Calculated properties

1. Ag on 1L 1T-HfS$_{2}$ (one adsorbed atom), no reaction with the surface: DFT (PBEsol) (remark: the same calculation in r2SCAN+rVV10 missed its lab check) single-atom adsorption strength relative to the gas-phase atom (higher = more strongly bound) 1.70 eV
2. hydrogenated amorphous SiCN with 39 atomic percent hydrogen (simulated as Si$_{36}$N$_{22}$C$_{28}$H$_{54}$), reaction Si-C + HCl → Si-Cl + H-C of one molecule with one Si-C bond, at one 1.89 Å bond picked for a low transition state and for a low product, with the attacked Si bonded to 1 H, 1 N and 2 C, and the leaving C to 1 H and 3 Si at angles of 90°, 110° and 146° to the bond: rev-vdW-DF2 on r2SCAN+rVV10 geometries (remark: barely checked against measurements; the glass is a bond-switching model; probably about 0.2 eV too low, to judge by coupled cluster on molecules; the highest of 2 saddles) reaction barrier measured from the free molecule and the empty glass 0.34 eV, activation energy relative to the molecule's lowest-energy state next to the bond 0.79 eV